DFT results

With harmonic transition-state theory on rev-vdW-DF2, we obtain for the elementary step SiHN(CH₃)₂* → SiN(CH₃)₂* + H* on the Si-terminated (011) surface of IrSi (axes b < a < c) (remark: this method missed its lab check on barriers; the saddle has no imaginary mode on a rigid slab) a log10 k_fwd (s⁻¹) at 200 °C of 3.4, a log10 k_fwd (s⁻¹) at 300 °C of 5.3, a log10 k_fwd (s⁻¹) at 400 °C of 6.6 and a log10 of the backward rate constant in site⁻¹ s⁻¹ at 300 °C and unit coverages of 8.1.
Calculations on the CH₃CH* + O* → CH₂CH* + OH* step on the (111) surface of Rh with harmonic transition-state theory on r²SCAN+rVV10//rev-vdW-DF2 (remark: the same calculation in rev-vdW-DF2 missed its lab check on barriers; the slab's lower magnetic state isn't used) yield a base-10 logarithm of the per-site forward rate constant in s⁻¹ at 200 °C and unit coverages of -1.7, a base-10 logarithm of the per-site forward rate constant in s⁻¹ at 300 °C and unit coverages of 0.8, a base-10 logarithm of the per-site forward rate constant in s⁻¹ at 400 °C and unit coverages of 2.6 and a log10 of the backward rate constant in site⁻¹ s⁻¹ at 300 °C and unit coverages of 1.8.
With harmonic transition-state theory on rev-vdW-DF2, we obtain for CHC* → C2* + H* on Mo(111) (remark: this method missed its lab check on barriers) a log10 k_fwd (s⁻¹) at 200 °C of 9.4, a log10 k_fwd (s⁻¹) at 300 °C of 10.1, a log10 k_fwd (s⁻¹) at 400 °C of 10.6 and a log10 of the backward rate constant in site⁻¹ s⁻¹ at 300 °C and unit coverages of 6.4.
With harmonic transition-state theory on RPBE//rev-vdW-DF2, we obtain for the dissociation of adsorbed Al(CH₃)₃ into adsorbed Al(CH₃)₂ and CH₃ on mixed Al/Sc-terminated Al₃Sc(111) precovered with 16.4 aluminum atoms per nm² (surface cell area 1.16 nm²) (remark: the surface itself rearranges; an adsorbed state may be short-lived; only an estimate, as no saddle converged) a log10 k_fwd (s⁻¹) at 200 °C of 13.0, a log10 k_fwd (s⁻¹) at 300 °C of 13.1 and a log10 k_fwd (s⁻¹) at 400 °C of 13.1.
Calculations on the elementary step cyclo[CH(SiI₂)CHCHCHCH]_ads → cyclo[CH(SiI)CHCHCHCH]_ads + I_ads at the Si-terminated NiSi₂(111) surface with harmonic transition-state theory on optB88-vdW//rev-vdW-DF2 (remark: the same calculation in rev-vdW-DF2 missed its lab check on barriers) yield a log10 k_fwd (s⁻¹) at 200 °C of 7.2, a log10 k_fwd (s⁻¹) at 300 °C of 8.2, a log10 k_fwd (s⁻¹) at 400 °C of 8.9 and a log10 of the backward rate constant in site⁻¹ s⁻¹ at 300 °C and unit coverages of 7.8.
With harmonic transition-state theory on optB88-vdW//rev-vdW-DF2, we obtain for Mo(NH₃)Cl₄_ads → MoCl₄_ads + NH₃_ads on Mo₂N(001) (β phase, Mo/N surface termination) (remark: the same calculation in rev-vdW-DF2 missed its lab check on barriers; only an estimate, as no saddle converged) a log10 k_fwd (s⁻¹) at 200 °C of 3.1, a log10 k_fwd (s⁻¹) at 300 °C of 5.2 and a log10 k_fwd (s⁻¹) at 400 °C of 6.7.
With harmonic transition-state theory on rev-vdW-DF2, we obtain for the conversion of adsorbed C5H4Et and one O adatom into the adsorbates cyclo[C(CHCH₃)CHCHCHCH] and OH on Ni(111) (remark: this method missed its lab check on barriers; the barrier may be too low, as DFT didn't follow the whole path) a base-10 logarithm of the per-site forward rate constant in s⁻¹ at 200 °C and unit coverages of 3.8, a base-10 logarithm of the per-site forward rate constant in s⁻¹ at 300 °C and unit coverages of 5.4, a base-10 logarithm of the per-site forward rate constant in s⁻¹ at 400 °C and unit coverages of 6.5 and a log10 of the backward rate constant in site⁻¹ s⁻¹ at 300 °C and unit coverages of 4.6.
With harmonic transition-state theory on rev-vdW-DF2, we obtain for the CHCHO* fragmentation step giving HCO* + CH* on an Ir(111) slab (remark: this method missed its lab check on barriers) a log10 k_fwd (s⁻¹) at 200 °C of 7.0, a log10 k_fwd (s⁻¹) at 300 °C of 8.1, a log10 k_fwd (s⁻¹) at 400 °C of 8.8 and a log10 of the backward rate constant in site⁻¹ s⁻¹ at 300 °C and unit coverages of 3.7.
With harmonic transition-state theory on optB88-vdW//rev-vdW-DF2, we obtain for the dissociation of adsorbed SiHN(CH₃)₂ into adsorbed N(CH₃)₂ and SiH on Si-terminated hexagonal MoSi₂(10-11) (remark: the same calculation in rev-vdW-DF2 missed its lab check on barriers) a log10 k_fwd (s⁻¹) at 200 °C of 8.1, a log10 k_fwd (s⁻¹) at 300 °C of 9.0, a log10 k_fwd (s⁻¹) at 400 °C of 9.7 and a log10 of the backward rate constant in site⁻¹ s⁻¹ at 300 °C and unit coverages of 8.0.
With harmonic transition-state theory on RPBE//rev-vdW-DF2, we obtain for the reaction cyclo[CH(SiI3)CHCHCHCH]* → cyclo[CH(SiI2)CHCHCHCH]* + I* on Si-terminated C49-TiSi2(021) (axes a < c < b) (remark: the reactant is unbound in this method, so this means little) a log10 k_fwd (s⁻¹) at 200 °C of 6.6, a log10 k_fwd (s⁻¹) at 300 °C of 7.7 and a log10 k_fwd (s⁻¹) at 400 °C of 8.4.
With harmonic transition-state theory on r²SCAN+rVV10//rev-vdW-DF2, we obtain for the reaction Al(Me-amd)(C2H5)2* → Al(C2H5)2* + Me-amd* on Al/Rh-terminated RhAl(110) (Me-amd: N,N'-dimethylacetamidinate) (remark: the same calculation in rev-vdW-DF2 missed its lab check on barriers; only an estimate, as no saddle converged) a log10 k_fwd (s⁻¹) at 200 °C of 11.3, a log10 k_fwd (s⁻¹) at 300 °C of 11.6, a log10 k_fwd (s⁻¹) at 400 °C of 11.8, a log10 of the backward rate constant in site⁻¹ s⁻¹ at 300 °C and unit coverages of 10.8 and a log10 γ at 300 °C, γ = reaction probability per gas-surface collision of 0.0.
Calculations on CH₃C(O)CHC(CH₂)O* → CH₂C(O)CHC(CH₂)O* + H* on Ru(10-11) with harmonic transition-state theory on optB88-vdW//rev-vdW-DF2 (remark: the same calculation in rev-vdW-DF2 missed its lab check on barriers) yield a log10 k_fwd (s⁻¹) at 200 °C of 10.1, a log10 k_fwd (s⁻¹) at 300 °C of 10.6, a log10 k_fwd (s⁻¹) at 400 °C of 10.9 and a log10 of the backward rate constant in site⁻¹ s⁻¹ at 300 °C and unit coverages of 6.4.
Calculations on CCNH* dissociation to CCN* + H* on the NiSi(111) surface exposing both Ni and Si with harmonic transition-state theory on optB88-vdW//rev-vdW-DF2 (remark: the same calculation in rev-vdW-DF2 missed its lab check on barriers) yield a log10 k_fwd (s⁻¹) at 200 °C of 0.4, a log10 k_fwd (s⁻¹) at 300 °C of 2.7, a log10 k_fwd (s⁻¹) at 400 °C of 4.4 and a log10 of the backward rate constant in site⁻¹ s⁻¹ at 300 °C and unit coverages of -0.1.
With harmonic transition-state theory on optB88-vdW//rev-vdW-DF2, we obtain for the decomposition of surface-bound RuCl₂(CO) to surface-bound RuCl₂ and CO on aluminum-terminated RuAl(100) (remark: the same calculation in rev-vdW-DF2 missed its lab check on barriers; the saddle has no imaginary mode on a rigid slab) a log10 k_fwd (s⁻¹) at 200 °C of -8.0, a log10 k_fwd (s⁻¹) at 300 °C of -4.2, a log10 k_fwd (s⁻¹) at 400 °C of -1.5 and a log10 of the backward rate constant in site⁻¹ s⁻¹ at 300 °C and unit coverages of 8.0.
Calculations on the conversion of star-type C4* to CCC* by loss of C* on the silicon-terminated (110) face of Mo₃Si (star-C4: three bare carbon atoms around a fourth) with harmonic transition-state theory on optB88-vdW//rev-vdW-DF2 (remark: the same calculation in rev-vdW-DF2 missed its lab check on barriers; the surface itself rearranges) yield a log10 k_fwd (s⁻¹) at 200 °C of 10.2, a log10 k_fwd (s⁻¹) at 300 °C of 10.7, a log10 k_fwd (s⁻¹) at 400 °C of 11.1 and a log10 of the backward rate constant in site⁻¹ s⁻¹ at 300 °C and unit coverages of 7.1.
Calculations on the reaction cyclo[CH2CH2CH2CH2CH]* → cyclo[CH2CH2CH2CHCH]* + H* on Si-terminated TiSi(210) (axes b < c < a) with harmonic transition-state theory on RPBE//rev-vdW-DF2 yield a log10 k_fwd (s⁻¹) at 200 °C of 7.3, a log10 k_fwd (s⁻¹) at 300 °C of 8.3, a log10 k_fwd (s⁻¹) at 400 °C of 9.0 and a log10 of the backward rate constant in site⁻¹ s⁻¹ at 300 °C and unit coverages of 8.6.
Calculations on the reaction CoCl2* → CoCl* + Cl* on Co/Si-terminated CoSi2(110) with harmonic transition-state theory on optB88-vdW//rev-vdW-DF2 (remark: the same calculation in rev-vdW-DF2 missed its lab check on barriers; it probably has a faster way to split) yield a log10 k_fwd (s⁻¹) at 200 °C of 10.0, a log10 k_fwd (s⁻¹) at 300 °C of 10.6, a log10 k_fwd (s⁻¹) at 400 °C of 11.1, a log10 of the backward rate constant in site⁻¹ s⁻¹ at 300 °C and unit coverages of 4.0 and a log10 γ at 300 °C, γ = reaction probability per gas-surface collision of 0.0.
With harmonic transition-state theory on optB88-vdW//rev-vdW-DF2, we obtain for the reaction cyclo[CH2CH2CHCHCH]* → CpH* + H* on N-terminated ε-TaN(10-11) (remark: the same calculation in rev-vdW-DF2 missed its lab check on barriers; the barrier may be too low, as DFT didn't follow the whole path) a log10 k_fwd (s⁻¹) at 200 °C of 5.6, a log10 k_fwd (s⁻¹) at 300 °C of 7.0, a log10 k_fwd (s⁻¹) at 400 °C of 8.0 and a log10 of the backward rate constant in site⁻¹ s⁻¹ at 300 °C and unit coverages of -0.3.
Calculations on the dissociation of adsorbed Zn(C₂H₅) into adsorbed Zn and C₂H₅ on the W(110) surface with harmonic transition-state theory on rev-vdW-DF2 (remark: this method missed its lab check on barriers) yield a log10 k_fwd (s⁻¹) at 200 °C of 9.6, a log10 k_fwd (s⁻¹) at 300 °C of 10.0, a log10 k_fwd (s⁻¹) at 400 °C of 10.2 and a log10 of the backward rate constant in site⁻¹ s⁻¹ at 300 °C and unit coverages of 4.9.
Calculations on dissociative splitting of P2(ads) to 2 P(ads) over Si-terminated TaSi₂ (10-12) with harmonic transition-state theory on rev-vdW-DF2 (remark: this method missed its lab check on barriers; the surface itself rearranges) yield a log10 k_fwd (s⁻¹) at 200 °C of 6.6, a log10 k_fwd (s⁻¹) at 300 °C of 7.7 and a log10 k_fwd (s⁻¹) at 400 °C of 8.5.
With harmonic transition-state theory on RPBE//rev-vdW-DF2, we obtain for the PtCl₂(CO)* → PtCl₂* + CO* step on the Si-terminated PtSi(011) surface, indexed with b < a < c a log10 k_fwd (s⁻¹) at 200 °C of 0.1, a log10 k_fwd (s⁻¹) at 300 °C of 2.6, a log10 k_fwd (s⁻¹) at 400 °C of 4.4 and a log10 of the backward rate constant in site⁻¹ s⁻¹ at 300 °C and unit coverages of 5.4.
Calculations on the CH₂C(O)N* fragmentation step giving CH₂* + NCO* on an Cu(111) slab with harmonic transition-state theory on r²SCAN+rVV10//rev-vdW-DF2 (remark: the same calculation in rev-vdW-DF2 missed its lab check on barriers) yield a log10 k_fwd (s⁻¹) at 200 °C of 5.7, a log10 k_fwd (s⁻¹) at 300 °C of 7.2, a log10 k_fwd (s⁻¹) at 400 °C of 8.2 and a log10 of the backward rate constant in site⁻¹ s⁻¹ at 300 °C and unit coverages of 2.6.
Calculations on the formation of Al(CH₃CH(CH₂)CH₃)I* and CH₃CH(CH₂)CH₃* from Al(CH₃CH(CH₂)CH₃)2I* on the Al₃Ti(110) slab terminated by Al atoms with harmonic transition-state theory on optB88-vdW//rev-vdW-DF2 (remark: the same calculation in rev-vdW-DF2 missed its lab check on barriers; no saddle, as the path falls straight to the products) yield a log10 k_fwd (s⁻¹) at 200 °C of 13.0, a log10 k_fwd (s⁻¹) at 300 °C of 13.1, a log10 k_fwd (s⁻¹) at 400 °C of 13.1, a log10 of the backward rate constant in site⁻¹ s⁻¹ at 300 °C and unit coverages of 9.4 and a log10 γ at 300 °C, γ = reaction probability per gas-surface collision of 0.0.
With harmonic transition-state theory on optB88-vdW//rev-vdW-DF2, we obtain for ligand loss from Al(CH₃CH(CH₂)CH₃)2Cl* to give Al(CH₃CH(CH₂)CH₃)Cl* and CH₃CH(CH₂)CH₃* on aluminum/nickel-terminated NiAl(110) (remark: the same calculation in rev-vdW-DF2 missed its lab check on barriers) a log10 k_fwd (s⁻¹) at 200 °C of 9.3, a log10 k_fwd (s⁻¹) at 300 °C of 9.8, a log10 k_fwd (s⁻¹) at 400 °C of 10.3, a log10 of the backward rate constant in site⁻¹ s⁻¹ at 300 °C and unit coverages of 11.1 and a log10 γ at 300 °C, γ = reaction probability per gas-surface collision of 0.0.